r²SCAN+SOC gives a neutral Si-on-Ge antisite (site 1 of 4) in Sn7Ge4Si [P3m1] (36-atom cell) an electronic density of states near the Fermi level (within about 0.4 eV) of 0.099 states/eV per atom.